First-principles data

Formula & Space group & System & measured & Functional & Remark & Result \\
\hline
YCu4Au & F-43m & (111) facet & - & learned potential, on a structure that it relaxed and DFT didn't & - & oxygen adsorption energy predicted by a machine-learning interatomic potential on a structure optimised by the potential rather than by DFT -0.72 eV; adsorption energy of CO predicted by a machine-learned interatomic potential on its own optimized structure, with no DFT optimization -0.94 eV; machine-learning force field (MLFF) ΔE_ads(O) − ΔE_ads(CO) after MLFF relaxation with no DFT refinement 0.22 eV \\
Cs2MgSi4Te8 & I-42m & - & - & r2SCAN & - & theoretical VBM–CBM gap 1.8 eV \\
Na28Li4Cu & P4mm & nonmagnetic calculation & - & r2SCAN & - & theoretical VBM–CBM gap 0.0 eV \\
CaHgSn2P2 & P-3m1 & - & - & r2SCAN+rVV10 & - & net magnetization 0.0 Bohr magnetons per atom \\
GaRe3N6 & P6322 & - & - & r2SCAN & - & net magnetization 0.0 Bohr magnetons per atom \\
Si2O3S & C2/m & - & - & r2SCAN+rVV10 & - & theoretical density 1.80 g/cm^3; formation energy with respect to competing phases 77 meV/atom; atomisation energy per atom 5.95 eV/atom \\
Mg2Zr3N5 & Immm & (015) facet & - & PBEsol & - & specific surface energy 1.4 J/m² \\
MgSc8SiS10 & P-1 & - & - & LDA & - & net magnetization 0.0 Bohr magnetons per atom \\
CaAlSbTe & P63mc & (20-21) surface & - & r2SCAN+rVV10 & may be polar & specific surface energy 0.6 J/m² \\
MnW3O12 & P-1 & element: O & - & r2SCAN+U & - & formation energy of a surface O vacancy -0.39 eV \\
TaNiAl & Imma & - & - & r2SCAN & - & theoretical density 10.67 g/cm^3; formation energy with respect to competing phases -2 meV/atom; atomisation energy per atom 5.89 eV/atom; Fermi-level density of states 0.62 per eV per atom \\
CuAl2PN4 & Pmn21 & - & - & r2SCAN & - & mean atomic volume 10 A^3/atom \\
Sr2PtO4 & I41/acd & (001) facet & - & r2SCAN & - & specific surface energy 0.7 J/m² \\
orthorhombic SiSe2 & - & - & SiSe2 (phase not stated): band gap = 2.4 eV & HSE06 & - & theoretical smallest direct gap 2.86 eV; theoretical band-gap energy (incl. SOC) 2.63 eV \\
GaAlTe2 & Cmc21 & - & - & an optimally tuned hybrid (PBE-based, with a spin-orbit correction) & - & theoretical E_g^dir − E_g (optimally tuned hybrid) 0.09 eV \\
Nb5CoGa2 & I4/mcm & - & - & r2SCAN & - & mean energy for a set of vacant lattice sites 2.26 eV \\